{"formula": "β-Si3N4(0001) with 6.0 OH and 6.0 NH per nm²", "case": "reaction [C4H12NSi]* + Ru(tmm)(CO)3 → [C4H12NSi]Ru(tmm)(CO)2* + CO (Ru(tmm)(CO)3 = tricarbonyl(trimethylenemethane)ruthenium) at a full inhibitor layer of bis(dimethylamino)dimethylsilane (bound by SiMe2(NMe2)2 + H* → SiC4H12N* + C2H7N; 2.0 per nm²), 1.50 nm² cell", "xc": "HSE06-D3(BJ)//r2SCAN+rVV10", "remark": "not checked against measurements; an unconfirmed saddle; the slab has a lower form", "transition-state energy relative to the separated reactants [eV]": 1.54, "Ea from the adsorbed state [eV]": 2.00}
{"formula": "bare (0001) face of ruthenium", "case": "reaction [C4H9S]* + CoCp(CO)2 → C5H5* + [C4H9S]Co(CO)2 (CoCp(CO)2 = dicarbonyl(cyclopentadienyl)cobalt) at a full inhibitor layer of butanethiol (bound by BuSH → C4H9S* + ½ H2; 5.7 per nm²), 1.57 nm² cell", "xc": "optB88-vdW//r2SCAN+rVV10", "remark": "not checked against measurements; a higher saddle may lie on the way; an inhibitor lifts off the surface, over an unknown barrier; from a constrained structure, not a true saddle; includes a rearrangement of the surface; other bonds change too; the products lie above the transition state; the top may be a constrained point on the way into the layer", "transition-state energy relative to the separated reactants [eV]": 1.75}
{"formula": "amorphous SiO2 with 4.1 OH/nm²", "case": "reaction OH* + pyrrole → NC4H4* + H2O, 1.45 nm² cell", "xc": "ωB97M-V//r2SCAN+rVV10", "remark": "r2SCAN+rVV10 missed its lab check on barriers; an approximate top, which may be no true saddle; one patch of a glass that a learned potential made; the slab has a lower form", "transition-state energy relative to the separated reactants [eV]": 0.90}
{"formula": "bare (110) face of tungsten", "case": "reaction Hf(NMe2)4 → C8H23HfN4* + H* (by C-H scission; Hf(NMe2)4 = tetrakis(dimethylamido)hafnium) at a full inhibitor layer of butanoic acid (bound by nPrCOOH → C4H7O* + O* + ½ H2; 4.0 per nm²), 1.48 nm² cell", "xc": "rev-vdW-DF2//r2SCAN+rVV10", "remark": "not checked against measurements; an unconfirmed saddle", "transition-state energy relative to the separated reactants [eV]": 0.10, "Ea from the adsorbed state [eV]": 0.87, "shift of the transition-state energy by the inhibitor, inhibited less uninhibited surface, each at its best site [eV]": 3.13}
{"formula": "amorphous Al2O3 with 7.2 OH/nm²", "case": "reaction [C2H5O]* + Mo(PhEt)2 → [C2H5O]Mo(PhEt)* + PhEt (Mo(PhEt)2 = bis(ethylbenzene)molybdenum) at a full inhibitor layer of ethanol (bound by EtOH + OH* → C2H5O* + H2O; 5.4 per nm²), 1.11 nm² cell", "xc": "rev-vdW-DF2//r2SCAN+rVV10", "remark": "not checked against measurements; an unconfirmed saddle; one patch of a glass that a learned potential made; the slab has a lower form", "transition-state energy relative to the separated reactants [eV]": 2.27}
{"formula": "clean (100) surface of TiN", "case": "reaction Ru(C6H6)(chd) → Ru(chd)* + C6H6* (Ru(C6H6)(chd) = (benzene)(1,3-cyclohexadiene)ruthenium) at a full inhibitor layer of butanethiol (bound by BuSH → C4H9S* + ½ H2; 5.6 per nm²), less one molecule per cell,, 1.78 nm² cell", "xc": "optB88-vdW//r2SCAN+rVV10", "remark": "not checked against measurements; from a constrained structure, not a true saddle; its electronic state is in doubt; the inhibitors move aside, over an unknown barrier; the reference layer relaxed to a lower form", "transition-state energy relative to the separated reactants [eV]": 3.62, "Ea from the adsorbed state [eV]": 4.43, "shift of the transition-state energy by the inhibitor, inhibited less uninhibited surface, each at its best site [eV]": 4.60}
{"formula": "amorphous HfO2 with 6.7 OH per nm²", "case": "reaction [C2H5O]* + HfI4 → I* + [C2H5O]HfI3 at a full inhibitor layer of ethanol (bound by EtOH + OH* → C2H5O* + H2O; 5.9 per nm²), less one molecule per cell,, 1.19 nm² cell", "xc": "ωB97M-V//r2SCAN+rVV10", "remark": "not checked against measurements; a lower path may exist; from a constrained structure, not a true saddle; one patch of a glass that a learned potential made; the top may be a constrained point on the way into the layer", "transition-state energy relative to the separated reactants [eV]": -0.24}